## cubic diamond (C), point defect Au(C), charge q = 0, 2S = 3
r2SCAN results
direction-independent on-site spring constant k of gold: 41.2 eV/Å²

## magnesium oxide MgO, point defect Au(Mg), defect charge +1, spin magnetic moment 2 μB
r2SCAN results
direction-independent on-site spring constant k of gold: 22.3 eV/Å²

## Si, point defect Au(i), in the q = +1 charge state
r2SCAN results
remark: rough, as an atom is too loosely held to be harmonic
on-site spring constant k_min of gold in the most compliant direction: 1.3 eV/Å²
middle eigenvalue of the on-site force-constant matrix of Au: 11.7 eV/Å²
largest eigenvalue of the on-site force-constant matrix of Au: 11.7 eV/Å²

## zinc-blende InP (F-43m), Au on In's site, charge -2
r2SCAN results
direction-independent on-site spring constant k of gold: 4.0 eV/Å²

## 4H-SiC, point defect Au(Si), 4H, Si(h) site, charge state -1, 2 unpaired electrons
HSE06 results
remark: its small supercell probably lowers the symmetry; from a small supercell, whose images affect the defect strongly; the force constants are rough
on-site spring constant k_min of gold in the most compliant direction: 12.1 eV/Å²
middle eigenvalue of the on-site force-constant matrix of Au: 12.2 eV/Å²
largest eigenvalue of the on-site force-constant matrix of Au: 13.8 eV/Å²